Simulation summary

Compound; Symmetry; System; Theory; Remark; Result
YAG (yttrium aluminium garnet); -; -; G0W0@r2SCAN, before the exciton; -; calculated fundamental gap from G0W0 without electron–hole interaction 7.42 eV
Rb3Na2CuSb2; R-3m; (10-11) facet, atoms: as cut; r2SCAN+rVV10; -; "ionisation potential from a semi-local functional 1.83 eV; electron affinity (semilocal DFT) 0.51 eV"
Tl3TaO4; Pmn2_1; -; DFT-HSE06; -; magnetic moment 0.0 μ_B/atom
RbThTi2O6; Pm-3m; -; DFT-r2SCAN; the magnetic order is undecided; "largest site-resolved magnetic moment 0.34 μ_B; magnetisation μ_0M 0.10 T; absolute DOS spin polarization at E_F 97 %; E(lowest non-FM order) − E(FM) 2 meV per magnetic atom"